Compound & System & Theory & Interatomic distance from V to the ligand's O donor atom [Å] & V–O distance (terminal oxo) [Å] & d(V–OH) [Å] & Shortest V–O(aqua) bond length [Å] & Maximum V–O distance to coordinated water [Å] \\
\hline
[VO(H3SiO4)(OH)(H2O)3]+ in water & distorted octahedral, singlet, ligand bound by 1 O, protonated at O ×3; ligand, in any protonation state: silicate & B3LYP-D4/C-PCM with no outer waters & 1.792 & 1.566 & 1.774 & 2.108 & 2.342 \\